Calculated properties

Task: estimate the r2SCAN meta-GGA result for the (001) Hf₂Ba₃O₇ surface in I4/mmm, no. 139.
Answer: E_surf 0.6 J m-2

Task: estimate the r2SCAN meta-GGA result for the (111) surface of Zr4CuGe in P4/mcc.
Answer: E_surf 1.9 J m-2

Task: estimate the r²SCAN+rVV10 result for the (010) AgAsS surface in Pnma, no. 62.
Answer: E_surf 0.5 J m-2

Task: estimate the r²SCAN+rVV10 result for the (0001) AlLu₄N₃ surface in P6₃/mmc, no. 194.
Answer: E_surf 1.9 J m-2

Task: estimate the r2SCAN meta-GGA result for the (10-1) surface of LuRuO4 in P21/c.
Answer: E_surf 1.2 J m-2

Q: What does r²SCAN+rVV10 give for the (310) Sc₈Te surface in I4/mmm, no. 139?
A: The E_surf is 1.2 J m-2.

Task: estimate the r2SCAN meta-GGA result for the (011) surface of Y3Cu9Al2 in Immm.
Answer: E_surf 1.4 J m-2

Q: What does r2SCAN meta-GGA give for the (331) SnPd₂Li surface in Fm3̄m, no. 225?
A: The E_surf is 1.0 J m-2.

Q: What does r2SCAN meta-GGA give for the (10-11) surface of Sc5Te3 in P63/mcm?
A: The E_surf is 0.8 J m-2.

Task: estimate the r²SCAN+rVV10 result for the (213̄0) LiN₂ surface in P6₃/mmc, no. 194.
Answer: E_surf 0.6 J m-2

Task: estimate the r2SCAN meta-GGA result for the (101) surface of BaSi2 in I41/amd.
Answer: E_surf 0.7 J m-2

Task: estimate the r2SCAN meta-GGA result for the (011̄1) Hf₂C surface in P3̄m1, no. 164.
Answer: E_surf 2.0 J m-2

Task: estimate the r2SCAN meta-GGA result for the (130) surface of Zn2AlO2N in Pca21.
Answer: E_surf 1.6 J m-2

Q: What does r2SCAN meta-GGA give for the (001) Ru₃SrO₉ surface in P2₁/m, no. 11?
A: The E_surf is 0.8 J m-2.

Q: What does r2SCAN meta-GGA give for the (0001) LuTlTe₂ surface in R3̄m, no. 166 (remark: may be polar)?
A: The E_surf is 0.6 J m-2.

Task: estimate the r2SCAN meta-GGA result for the (011̄2) NiFeZr₂Sb₂ surface in R3m, no. 160 (nonmagnetic calculation) (remark: may be polar).
Answer: E_surf 1.8 J m-2